{"formula": "Ag2Ir3Pt", "sg": "P4mm", "xc": "GGA-PBE", "remark": "doubtful: it includes the strain energy of another functional's geometry", "energy of formation [eV/atom]": 0.1}
{"formula": "Pb2ZrTiO6", "sg": "R3m", "case": "-2% uniaxial strain along [0001]", "xc": "PET-MAD-S 1.6 (machine-learned potential)", "energy relative to the unstrained cell [meV/atom]": 2.952, "uniaxial stress, positive in tension [GPa]": -3.491}
{"formula": "In4SeS3", "sg": "Pm", "xc": "PET-MAD-S 1.6 (machine-learned potential)", "remark": "doubtful: it relaxed to a cell whose proportions differ from the given one's by over 8%; without LO-TO splitting", "top optical phonon [cm-1]": 327}
{"formula": "ordered Sr0.5Ca0.5SnO3", "sg": "I-42m", "xc": "vdW-DF-C09", "remark": "doubtful", "hole mass (harmonic mean over directions) [m_e]": 1.530}